Calculated properties

Within DFT-PBE, the (110) surface of MnPtSb (F-43m) (10.9 Å film) is found to have an E_vac − E_F of 4.53 eV.